orthorhombic AuSn2In2 in C222, #21, As at the In position (As_In) (site 2 of 2), 8.33% As substitution; DFT (LDA); D(E) averaged from about 0.4 eV below to about 0.4 eV above EF: 0.419 states/eV per atom
hexagonal HfNbN2 in P-6m2, #187; DFT (LDA); D(E) averaged from about 0.4 eV below to about 0.4 eV above EF: 0.355 states/eV per atom
orthorhombic LiFe2ZnAs2 in Pmma, #51; DFT-PBEsol; D(E) averaged from about 0.4 eV below to about 0.4 eV above EF: 0.593 states/eV per atom
Zr6CN3 in R3; DFT-r2SCAN; D(E) averaged from about 0.4 eV below to about 0.4 eV above EF: 0.521 states/eV per atom
orthorhombic Ti4Si3Ge in Pmmm, #47, Nb at the Ti position (Nb_Ti) (site 1 of 2), 25% Nb substitution; WC; D(E) averaged from about 0.4 eV below to about 0.4 eV above EF: 0.597 states/eV per atom
ThCr2Si2-type BaPd2As2, neutral vacant Ba site (Va_Ba), 25-atom host supercell; DFT-r2SCAN; D(E) averaged from about 0.4 eV below to about 0.4 eV above EF: 0.535 states/eV per atom
ScNi2 in Fd-3m; DFT-r2SCAN (remark: doubtful: the average over energy may be far from the value at the Fermi level itself, and can even change the other way); D(E) averaged from about 0.4 eV below to about 0.4 eV above EF: 0.721 states/eV per atom
MoAl2 in P4/mmm, neutral Mo vacancy, 36-atom cell; DFT-PBE; D(E) averaged from about 0.4 eV below to about 0.4 eV above EF: 0.492 states/eV per atom
tetragonal SrIr2 in I41/amd, #141, La at the Sr position (La_Sr), 25% La-doped, under -1% (001) epitaxial strain; WC; D(E) averaged from about 0.4 eV below to about 0.4 eV above EF: 0.834 states/eV per atom
rock-salt ZrN in Fm-3m; DFT-PBEsol; D(E) averaged from about 0.4 eV below to about 0.4 eV above EF: 0.311 states/eV per atom
PdSe in P63/mmc, (11-20) surface, 7.6 Å film; r2SCAN+rVV10; D(E) averaged from about 0.4 eV below to about 0.4 eV above EF: 0.550 states/eV per atom
orthorhombic elemental gallium (Ga) in Cmce, #64, substitutional Mg atom (Mg_Ga), 1 out of 32; DFT-PBE; D(E) averaged from about 0.4 eV below to about 0.4 eV above EF: 0.256 states/eV per atom
tetragonal europium(II) titanate; DFT-r2SCAN (remark: doubtful); D(E) averaged from about 0.4 eV below to about 0.4 eV above EF: 0.830 states/eV per atom; near-EF spin polarization: 74.83 %
monoclinic Pt4NiPd3Si8 in Pm, #6; RPBE; D(E) averaged from about 0.4 eV below to about 0.4 eV above EF: 0.287 states/eV per atom; formation energy referenced to the Pm phases of PtNiSi2 and PtPdSi2: 2.016 meV per atom
HfTaNbC3 in P3m1, V substituting for Ta, 1 in 4; optB88-vdW; D(E) averaged from about 0.4 eV below to about 0.4 eV above EF: 0.321 states/eV per atom
tetragonal Hf3Si2 in P4/mbm, #127, Zr at the Hf position (Zr_Hf) (6-fold site), 1 out of 18; DFT-PBEsol; D(E) averaged from about 0.4 eV below to about 0.4 eV above EF: 0.657 states/eV per atom
TiSe in Pnma, Sn substituting for Ti, 25% Sn; DFT-r2SCAN; D(E) averaged from about 0.4 eV below to about 0.4 eV above EF: 0.625 states/eV per atom
orthorhombic Ni4GeSi3 in Amm2, #38, Al at the Si position (Al_Si) (6-fold site), 16.7% Al substitution; DFT (LDA); D(E) averaged from about 0.4 eV below to about 0.4 eV above EF: 0.239 states/eV per atom
tetragonal niobium diarsenide (NbAs2) in I4/mmm, #139, neutral vacant Nb site (Va_Nb), 27-atom host supercell; DFT (LDA); D(E) averaged from about 0.4 eV below to about 0.4 eV above EF: 0.448 states/eV per atom
rhombohedral Zr2CN in R-3m, #166; DFT-r2SCAN; D(E) averaged from about 0.4 eV below to about 0.4 eV above EF: 0.258 states/eV per atom
hexagonal TaWS4 in P-6m2, #187, neutral vacant S site (Va_S) (next to 3 Ta), 24-atom host supercell; DFT-r2SCAN; D(E) averaged from about 0.4 eV below to about 0.4 eV above EF: 0.215 states/eV per atom
rhombohedral ruthenium monoaluminide (RuAl) in R-3m, #166, neutral vacant Al site (Va_Al), +1% biaxial strain in the (111) plane, 32-atom supercell; revPBE; D(E) averaged from about 0.4 eV below to about 0.4 eV above EF: 0.858 states/eV per atom
monoclinic Zr3Ta2C5 in C2/m, #12, neutral vacant C site (Va_C) (site 2 of 3), 30-atom host supercell; DFT-PBE; D(E) averaged from about 0.4 eV below to about 0.4 eV above EF: 0.261 states/eV per atom
trigonal Mn2ZnTe3 in P-3m1, #164, neutral vacant Zn site (Va_Zn), 24-atom host supercell; DFT-PBE; D(E) averaged from about 0.4 eV below to about 0.4 eV above EF: 0.525 states/eV per atom; near-EF spin polarization: 0.88 %; net spin magnetization integrated over the cell: 33.58 Bohr magnetons; maximum local spin moment: 3.982 Bohr magnetons